First-principles data

r²SCAN predicts that the (11-1) surface of monoclinic Sr2GdMoO6 (P2_1/c) has a surface energy of 1.05 J/m².